Simulation summary

- Ge2STe (space group Cm), +1% (100) biaxial strain: GGA-PBEsol distance from Ge to its farthest first-shell neighbor 3.142 Å, strain perpendicular to the (100) plane -1.073 %
- Sc2GeTe (space group P6_3/mmc), uniaxial strain ε = +1.2% along [11-20]: r²SCAN N(E) within ~0.2 eV of E_F 0.157 states/eV per atom, strain energy 1.026 meV per atom, σ (uniaxial, tension positive) 1.201 GPa
- LiCsGeF6 (space group P312), -1.5% (0001) biaxial strain: GGA-PBEsol min. optical phonon freq. at Γ (imag. as negative) 50.84 cm⁻¹
- Pt2IrTi (space group P4/mmm): DFT-LDA E_form -0.84 eV per atom
- Al2GaInSb3As (space group Cm): r²SCAN mean Sb-site bond distance (CN = 4) 2.702 Å
- InRbC2O6 (space group R-3): r²SCAN E_form -1.76 eV per atom
- CuCdMg (space group P4/nmm): r²SCAN N(E) within ~0.2 eV of E_F 0.236 states/eV per atom, free-carrier plasma energy averaged over all directions 7.749 eV, intraband plasma frequency ω_p (E ∥ ab) 7.777 eV, ħω_p,c 7.694 eV, ρ_0λ averaged over transport directions 10.58 10⁻¹⁶ Ω m², basal-plane ρλ 10.42 10⁻¹⁶ Ω m²
- SnZnO3 (space group R32): PET-OMAD-S (machine-learned potential) min. optical phonon freq. at Γ (imag. as negative) 94.57 cm⁻¹, average κ_L at room temperature 5.471 W/(m K), κ_L perpendicular to c at room temperature 5.165 W/(m K), c-axis component of the lattice thermal conductivity tensor at room temperature 6.084 W/(m K), average κ_L at room temperature (isotopically pure) 5.530 W/(m K)
- BaTe (space group Pm-3m), -1% biaxial strain in the (001) plane: vdW-DF-cx theoretical energy band gap 0.73 eV
- TaZr3C2N2 (space group R-3m), -3% (0001) biaxial strain: PET-OMat-S (machine-learned potential) (remark: without LO-TO splitting) top zone-centre optical mode 659 cm⁻¹
- BaLiCu2 (space group R3m): r²SCAN phonon-induced electrical resistivity parallel to the basal plane at room temperature 50.98 μΩ cm, 300 K lattice-scattering resistivity along c 140.4 μΩ cm, e-ph coupling constant 0.664, electronic mean free path ℓ at room temperature 2.953 nm
- RuLi3 (space group P6_3/mmc): DFT-LDA magnetic moment 0.00 μB/atom
- Sn2Cu (space group Fm-3m): GGA-PBEsol min. optical phonon freq. at Γ (imag. as negative) 117.0 cm⁻¹
- Ba2ZrPbO6 (space group Fm-3m), +1% uniaxial strain along [111], other dimensions held: PBEsol0 theoretical minimum direct band gap 4.476 eV
- Ga8InCd3 (space group P-4m2): GGA-PBEsol E_form 0.08 eV per atom
- CaSrBa2O8 (space group Immm): WC max. Γ phonon freq. (computed cell) 913.1 cm⁻¹